Calculated properties

crystal; symmetry; system; functional; result
AlN; No. 186; periodically ordered alloy containing 1 Y_Al per 2 Al lattice sites, WZ, AlYN2 cell, P3m1, net charge 0, full Y (0001) planes, pure shear on the (10-10)[-12-10] slip system, other σij relaxed; DFT (r2SCAN); "d_min(Al–N) at peak stress (neighbor pairs of the unstrained lattice) 1.84 Å; length of the longest original Al–N bond at the stress maximum 2.25 Å; d_min(Y–N) at peak stress (neighbor pairs of the unstrained lattice) 2.16 Å; length of the longest original Y–N bond at the stress maximum 2.34 Å"
gaseous Al(nacnac)3; -; nacnac: N,N'-dimethyl-2,4-pentanediiminato; PBE0-D3(BJ); "minimum Al-N distance from the central atom to a ligand 2.003 Å; longest aluminum-nitrogen distance from centre to ligand 2.058 Å; IAO atomic charge at the Al centre 1.01 e; central-atom Al charge from Bader charge analysis 2.53 e"